{"compound": "rhombohedral Ca3LaMnBi5", "space_group": "R-3m", "method": "r2SCAN", "net magnetization [μB per atom]": 0.00}
{"compound": "tetragonal FeAlGe2", "space_group": "P4_2/mnm", "method": "r2SCAN", "net magnetization [μB per atom]": 0.46}
{"compound": "cubic ordered Cs0.875Li0.125Si", "space_group": "Pa-3", "method": "r2SCAN", "net magnetization [μB per atom]": 0.00}
{"compound": "monoclinic Ni2AlZr2N5", "space_group": "C2/m", "method": "r2SCAN", "net magnetization [μB per atom]": 0.00}